Calculated properties

According to r2SCAN, against HSE06's band edges, interstitial O in Ca4GeN4 (space group P21/c) has an acceptor charge transition level referenced to the VBM of 1.24 eV and an ionization energy of the deepest defect level, measured from the nearer band edge of 1.21 eV.
At the a hydrogen-like model (on r2SCAN+rVV10's band mass) level, substitutional Cd on the Sb site (Cd_Sb) in rhombohedral Sb₂Se₂S (space group R-3m) (remark: a hydrogen-like estimate) shows an acceptor charge transition level referenced to the VBM of 0.00 eV and an ionization energy of the deepest defect level, measured from the nearer band edge of 0.00 eV.
At the r2SCAN+rVV10, against HSE06's band edges level, substitutional Co on the Mg site (Co_Mg) in NiAs-type MgTe (space group P6₃/mmc) shows an acceptor charge transition level referenced to the VBM of 1.06 eV and an ionization energy of the deepest defect level, measured from the nearer band edge of 0.45 eV.
According to r2SCAN, against HSE06's band edges, substitutional Ru on the Ta site (Ru_Ta) in M'-LuTaO₄ has an acceptor charge transition level referenced to the VBM of 3.24 eV and an ionization energy of the deepest defect level, measured from the nearer band edge of 2.51 eV.
At the r2SCAN, against HSE06's band edges level, Zn on Y's site in pyrochlore Y2Ge2O7 (space group Fd-3m) shows an acceptor charge transition level referenced to the VBM of 1.27 eV and an ionization energy of the deepest defect level, measured from the nearer band edge of 1.27 eV.
At the r2SCAN, against HSE06's band edges level, substitutional Co on the B site (Co_B) in tetragonal AgBSe₂ (space group I-42d) shows an acceptor charge transition level referenced to the VBM of 0.65 eV and an ionization energy of the deepest defect level, measured from the nearer band edge of 0.65 eV.
At the r2SCAN+rVV10, against HSE06's band edges level, substitutional Ag on the Mg site (Ag_Mg) in tetragonal MgCd₂ZnSe₄ (space group I-4) shows an acceptor charge transition level referenced to the VBM of 0.95 eV and an ionization energy of the deepest defect level, measured from the nearer band edge of 0.95 eV.
According to r2SCAN+rVV10, against HSE06's band edges, substitutional Fe on the As site (Fe_As) in rhombohedral As₂Te₂Se (space group R-3m) (remark: relaxed again to a volume 8% larger than its try's) has an acceptor charge transition level referenced to the VBM of 0.46 eV and an ionization energy of the deepest defect level, measured from the nearer band edge of 0.36 eV.
At the a hydrogen-like model (on r2SCAN+rVV10's band mass) level, Na on Cd's site in Cd2SnSiAs4 (space group I-4) (remark: a hydrogen-like estimate) shows an acceptor charge transition level referenced to the VBM of 0.02 eV and an ionization energy of the deepest defect level, measured from the nearer band edge of 0.02 eV.
At the a hydrogen-like model (on r2SCAN's band mass) level, substitutional Mg on the Ga site (Mg_Ga) in monoclinic Ag₂Ga₂Se₃S (space group C2) (remark: a hydrogen-like estimate) shows an acceptor charge transition level referenced to the VBM of 0.06 eV and an ionization energy of the deepest defect level, measured from the nearer band edge of 0.06 eV.
At the r2SCAN+rVV10, against HSE06's band edges level, a Zn antisite on the Sn site (Zn_Sn) in tetragonal MgZnSn₂As₄ (space group I-4) shows an acceptor charge transition level referenced to the VBM of 0.12 eV and an ionization energy of the deepest defect level, measured from the nearer band edge of 0.30 eV.
At the a hydrogen-like model (on r2SCAN+rVV10's band mass) level, substitutional Ca on the Sc site (Ca_Sc) in rhombohedral ScInSe₂ (space group R-3m) (remark: a hydrogen-like estimate) shows an acceptor charge transition level referenced to the VBM of 0.00 eV and an ionization energy of the deepest defect level, measured from the nearer band edge of 0.00 eV.